Simulation summary

- c-ZrO₂ (111) slab in vacuum (Fm-3m, 5 cation layers), in-plane lattice relaxed, with areas as cut, bare, held to its symmetry: one-shot HSE06 on r2SCAN+rVV10 orbitals and geometries (remark: not checked against measurements; keeps its phase only while its symmetry is held) surface energy per unit area (mean of both faces) 0.82 J/m^2, E_rel (reference: bulk monoclinic P21/c) 403.1 meV per cation
- free-standing HfO₂ slab (parent phase: monoclinic P21/c, orientation: (010), cation layers: 4), pristine surface: one-shot HSE06 on r2SCAN+rVV10 orbitals and geometries (remark: not checked against measurements; it may have no barrier to the lower form; only metastable) surface energy per unit area (mean of both faces) 2.03 J/m^2, E_rel (reference: bulk monoclinic P21/c) 836.3 meV per cation